Zr<sub>3</sub>Cu<sub>3</sub>Zn<sub>8</sub> (Immm, No. 71) | r2SCAN | 4d-projected local density of states at the Fermi level per eV per zirconium atom 1.17 | 3d-projected local density of states at the Fermi level per eV per copper atom 0.12 | 3d-projected local density of states at the Fermi level per eV per zinc atom 0.013
Mg<sub>3</sub>CuGa<sub>3</sub> (C2/m, No. 12) | r2SCAN | average net Bader charge per Mg atom 1.55 e | average net Bader charge per Cu atom -0.96 e | average net Bader charge per Ga atom -1.23 e
Sc<sub>3</sub>PuS<sub>6</sub> (P2<sub>1</sub>/m, No. 11) | r2SCAN | DOS effective mass m<sub>d</sub>* of the conduction band 2.1 m0 | effective density of states at the conduction band edge at room temperature 7.6e+19 cm⁻³ | spacing of the two lowest conduction bands in the spin channel of the CBM 0.07 eV | m<sub>h</sub>* 6.7 m0 | hole density-of-states effective mass 8.3 m0 | N<sub>V</sub> (300 K) 6e+20 cm⁻³
EuCu<sub>4</sub>As<sub>2</sub> (R-3m, No. 166) | r2SCAN+U | average on-site plus induced spin moment μ<sub>s</sub> per Eu 7.08 μB
Mn2Rh9Pd (P4/mmm) | r2SCAN | magnetic moment per atom 0.00 μB/atom
Rb<sub>2</sub>CuHgCl<sub>6</sub> (I4/mmm, No. 139) | r2SCAN+U+rVV10 | atomic volume 26.8 Å³/atom
K<sub>2</sub>BiHgO<sub>4</sub> (C2, No. 5) | r2SCAN | DOS effective mass m<sub>d</sub>* of the conduction band 1.2 m0 | effective density of states at the conduction band edge at room temperature 3.1e+19 cm⁻³ | spacing of the two lowest conduction bands in the spin channel of the CBM 2.06 eV | m<sub>h</sub>* 3.8 m0 | hole density-of-states effective mass 5.6 m0 | N<sub>V</sub> (300 K) 3.3e+20 cm⁻³
SrZnCoF<sub>6</sub> (P-31c, No. 163) | r2SCAN+U | bulk modulus K 75 GPa
RbSc<sub>2</sub>Br<sub>6</sub> (C2/m, No. 12) | r2SCAN+rVV10 | E<sub>form</sub> -1.91 eV/atom
TlSeO<sub>4</sub> (R-3, No. 148) | r2SCAN | effective hole mass parallel to the ab plane 5.6 m0 | hole effective mass along c 16 m0
Sr<sub>11</sub>Au<sub>4</sub>In<sub>9</sub> (Cmmm, No. 65) | r2SCAN | E<sub>form</sub> -0.63 eV/atom
LaYMg<sub>2</sub> (P4/mmm, No. 123) | r2SCAN | DOS(E<sub>F</sub>) 0.87 per eV per atom
ZnAlON (Pmc2<sub>1</sub>, No. 26) | r2SCAN | bulk modulus divided by modulus of rigidity 2.23 | longitudinal wave velocity 7.52 km s⁻¹ | transverse elastic wave velocity v<sub>t</sub> 3.98 km s⁻¹ | Debye velocity 4.45 km s⁻¹ | Debye temperature 594 K | lower limit of lattice thermal conductivity 1.7 W/m-K
CuZnF5 (C2/c) | r2SCAN | energy separation to the next valence band of the same spin 0.25 eV
CuNiP<sub>2</sub>O<sub>7</sub> (C2, No. 5) | r2SCAN+U shifted to the HSE06 gap | refractive index at 589 nm for light polarized at 32° to a 1.71 | index of refraction at 589 nm for light polarized 48° from the c-axis 1.83 | real part of the refractive index for E ∥ b at 589 nm 1.85
Li<sub>2</sub>PuF<sub>8</sub> (I4/mmm, No. 139) | r2SCAN+U | saturation magnetization 0.17 T